DFT results

Within MACE-MPA-0 (machine-learned potential), Se substituting for Sb (site 5 of 6) in InGaSb2 (P3m1) (1 in 18) is found to have an energy of substitution of -0.6 eV.
Within DFT-PBEsol, a neutral missing Mo atom in a sheet of ordered W₀.₅Mo₀.₅Se₂ (supercell of 36 atoms) is found to have a net magnetic moment of the simulation cell (spin only) of 2 μB and a largest atomic spin magnetic moment of 0.177 μB.